Calculated properties

compound  system  theory  remark  result
reaction Hf(N(CH3)2)3(Cp)* → Hf(CH3NCH2)(N(CH3)2)2(Cp)* + H* on Si-terminated HfSi(210) (axes b < c < a)  -  harmonic transition-state theory on r2SCAN+rVV10//rev-vdW-DF2  the same calculation in rev-vdW-DF2 missed its lab check on barriers; DFT didn't follow the whole path  decadic logarithm of the forward rate coefficient in s⁻¹ at 200 °C 4.1; decadic logarithm of the forward rate coefficient in s⁻¹ at 300 °C 5.4; decadic logarithm of the forward rate coefficient in s⁻¹ at 400 °C 6.4; log₁₀(k_−1/s⁻¹), reverse step, per site with θ = 1 for each reacting adsorbate, T = 300 °C 2.5; log10 of the reactive sticking coefficient at 300 °C -0.3
reaction AlH3(N(CH3)3)* → AlH3* + N(CH3)3* on Ir(111) carrying 6.8 preadsorbed Cl per nm²  1.03 nm² surface supercell  harmonic transition-state theory on optB88-vdW//rev-vdW-DF2  the same calculation in rev-vdW-DF2 missed its lab check on clean surfaces' barriers; an adsorbed state may be short-lived; it may split as it lands; only an estimate, as no saddle converged; may be too fast, as any rise to the separated fragments isn't counted  decadic logarithm of the forward rate coefficient in s⁻¹ at 200 °C -6.3; decadic logarithm of the forward rate coefficient in s⁻¹ at 300 °C -2.6; decadic logarithm of the forward rate coefficient in s⁻¹ at 400 °C 0.0
the reaction NH3* → NH2* + H* on Ru(10-15) precovered with 2.4 Me-amd per nm²  1.69 nm² cell, Me-amd: N,N'-dimethylacetamidinate  harmonic transition-state theory on r2SCAN+rVV10//rev-vdW-DF2  the same calculation in rev-vdW-DF2 missed its lab check on clean surfaces' barriers  decadic logarithm of the forward rate coefficient in s⁻¹ at 200 °C 3.0; decadic logarithm of the forward rate coefficient in s⁻¹ at 300 °C 4.8; decadic logarithm of the forward rate coefficient in s⁻¹ at 400 °C 6.0; log₁₀(k_−1/s⁻¹), reverse step, per site with θ = 1 for each reacting adsorbate, T = 300 °C -1.2
reaction Ni(cyclo[CCHCHCHCH])(CH2CHCH2)* → Ni(CH2CHCH2)* + cyclo[CCHCHCHCH]* on Ni/Si-terminated NiSi(010) (axes b < a < c)  -  harmonic transition-state theory on RPBE//rev-vdW-DF2  an adsorbate's ring lies on the surface, and has nearly left its metal  decadic logarithm of the forward rate coefficient in s⁻¹ at 200 °C 8.9; decadic logarithm of the forward rate coefficient in s⁻¹ at 300 °C 9.6; decadic logarithm of the forward rate coefficient in s⁻¹ at 400 °C 10.1
CH2CHCHCH2* + O* → CH2CHCHCH* + OH* step on the (100) surface of Rh  -  harmonic transition-state theory on rev-vdW-DF2  this method missed its lab check on barriers  log10 of the forward reaction rate per site in s⁻¹ at unit coverages and 200 °C 2.0; log10 of the forward reaction rate per site in s⁻¹ at unit coverages and 300 °C 3.7; log10 of the forward reaction rate per site in s⁻¹ at unit coverages and 400 °C 4.9; log₁₀(k_−1/s⁻¹), reverse step, per site with θ = 1 for each reacting adsorbate, T = 300 °C 4.0
reaction SiH2I2* → SiH2I* + I* on Si-terminated PtSi(011) (axes b < a < c) precovered with 6.3 I per nm²  1.58 nm² surface supercell  harmonic transition-state theory on r2SCAN+rVV10//rev-vdW-DF2  the same calculation in rev-vdW-DF2 missed its lab check on clean surfaces' barriers; the surface itself rearranges; the barrier may be too high, as the path starts above the reactants' lowest state; the layer rearranges into a higher form than its reference, and a lower one may exist  decadic logarithm of the forward rate coefficient in s⁻¹ at 200 °C -7.1; decadic logarithm of the forward rate coefficient in s⁻¹ at 300 °C -3.8; decadic logarithm of the forward rate coefficient in s⁻¹ at 400 °C -1.4; log₁₀(k_−1/s⁻¹), reverse step, per site with θ = 1 for each reacting adsorbate, T = 300 °C 6.7
surface reaction SiH2Cl2* → SiH2Cl* + Cl* over Si-terminated CoSi2(111) with a preadsorbed cyclopentadienyl density of 4.0 per nm²  1.49 nm² surface supercell  harmonic transition-state theory on RPBE//rev-vdW-DF2  the layer has a lower arrangement that the search missed; the barrier may be too low, as DFT didn't follow the whole path; the reactant is unbound in this method, so this means little  decadic logarithm of the forward rate coefficient in s⁻¹ at 200 °C -10.8; decadic logarithm of the forward rate coefficient in s⁻¹ at 300 °C -6.7; decadic logarithm of the forward rate coefficient in s⁻¹ at 400 °C -3.8
decomposition of surface-bound Al(C2H5)Cl to surface-bound AlCl and C2H5 on aluminum-terminated Ni2Al3(10-11)  -  harmonic transition-state theory on rev-vdW-DF2  this method missed its lab check on barriers; the barrier may be too low, as DFT didn't follow the whole path  decadic logarithm of the forward rate coefficient in s⁻¹ at 200 °C 8.6; decadic logarithm of the forward rate coefficient in s⁻¹ at 300 °C 9.3; decadic logarithm of the forward rate coefficient in s⁻¹ at 400 °C 9.7; log₁₀(k_−1/s⁻¹), reverse step, per site with θ = 1 for each reacting adsorbate, T = 300 °C 5.4
dissociation of Mo(acac)3* into Mo(acac)2* and acac* on Mo(110) with 11.4 preadsorbed Si atoms per nm²  1.75 nm² cell, acac: acetylacetonate  harmonic transition-state theory on rev-vdW-DF2  this method missed its lab check on clean surfaces' barriers; the barrier may be far too high, as the path may not begin at the reactant's lowest pose; the path may rise further; only an estimate, as no saddle converged; may be too fast, as any rise to the separated fragments isn't counted  decadic logarithm of the forward rate coefficient in s⁻¹ at 200 °C 0.2; decadic logarithm of the forward rate coefficient in s⁻¹ at 300 °C 2.5; decadic logarithm of the forward rate coefficient in s⁻¹ at 400 °C 4.2; log10 of the reactive sticking coefficient at 300 °C -5.1
the reaction SiBrI2* → SiI2* + Br* on Mo/Si-terminated tetragonal MoSi2(110)  -  harmonic transition-state theory on RPBE//rev-vdW-DF2  -  decadic logarithm of the forward rate coefficient in s⁻¹ at 200 °C 9.2; decadic logarithm of the forward rate coefficient in s⁻¹ at 300 °C 9.8; decadic logarithm of the forward rate coefficient in s⁻¹ at 400 °C 10.1; log₁₀(k_−1/s⁻¹), reverse step, per site with θ = 1 for each reacting adsorbate, T = 300 °C 9.9
transformation of surface-bound Hf(NH3)I into surface-bound Hf(NH2)(HI) on the hafnium/nitrogen-terminated (100) face of HfN  -  harmonic transition-state theory on rev-vdW-DF2  this method missed its lab check on barriers; probably too high; only an estimate, as no saddle converged; a reactant or product has no intact minimum  decadic logarithm of the forward rate coefficient in s⁻¹ at 200 °C 4.4; decadic logarithm of the forward rate coefficient in s⁻¹ at 300 °C 5.8; decadic logarithm of the forward rate coefficient in s⁻¹ at 400 °C 6.8
the reaction NH* + O* → OH* + N* on Al-terminated D023-ZrAl3(110)  -  harmonic transition-state theory on RPBE//rev-vdW-DF2  -  log10 of the forward reaction rate per site in s⁻¹ at unit coverages and 200 °C -0.5; log10 of the forward reaction rate per site in s⁻¹ at unit coverages and 300 °C 1.8; log10 of the forward reaction rate per site in s⁻¹ at unit coverages and 400 °C 3.5; log₁₀(k_−1/s⁻¹), reverse step, per site with θ = 1 for each reacting adsorbate, T = 300 °C 6.2